DFT results

compound & system & functional & remark & result \\
\hline
bare monoclinic ZrO2(-111) & surface Zr atom (bonded to 6 O, and to O of the adsorbate; 1.3 Å below the adsorbate-free surface's top heavy atom) beside intact adsorbed MeOH, coverage 0.75 per nm² & r²SCAN ΔSCF on r²SCAN+rVV10 geometries & its lab check passed, but had no case like this; its calibration, in a metal, may not carry over; less sure for a transition metal in a compound & core-level Zr 3d5/2 binding energy (from the vacuum level of the adsorbate-free surface, calibrated to one measured line) 186.79 eV \\
bare Ir(111) surface & Zr atom (in C9H17N2Zr; bonded to 2 N and 5 C, and to 3 Ir of the surface) of reacted ZrCp(NMe2)3 (split into C9H17N2Zr (on Ir) and C2H6N (on Ir)), adsorbed at an areal density of 0.98/nm² & PBEsol ΔSCF on r²SCAN+rVV10 geometries & its lab check passed, but had no case like this; its calibration, in a metal, may not carry over; other products may be lower; less sure for a transition metal in a compound & core-level Zr 3d5/2 binding energy (from the Fermi level, calibrated to one measured line) 179.90 eV \\
clean α-Al2O3(0001) slab & Zr atom (bonded to 4 N, and to 3 O of the surface) of intact adsorbed Zr(NEtMe)4, adsorbed at an areal density of 0.73/nm² & PBEsol ΔSCF on r²SCAN+rVV10 geometries & its lab check passed, but had no case like this; its calibration, in a metal, may not carry over; less sure for a transition metal in a compound & core-level Zr 3d5/2 binding energy (from the vacuum level of the adsorbate-free surface, calibrated to one measured line) 186.60 eV \\
Si0.5Ge0.5(100)-(2×1), with one H on each dimer atom & Zr atom (in C6H18N3Zr; bonded to 3 N, and to Si of the surface) of the adsorbed product of the step Si-H* + Zr(NMe2)4 → Si-Zr(NMe2)3* + HNMe2, coverage 0.82 per nm² & r²SCAN ΔSCF on r²SCAN+rVV10 geometries & its lab check passed, but had no case like this; one random arrangement of the alloy; its calibration, in a metal, may not carry over; the product may have lower forms; less sure for a transition metal in a compound & core-level Zr 3d5/2 binding energy (from the vacuum level of the adsorbate-free surface, calibrated to one measured line) 185.05 eV \\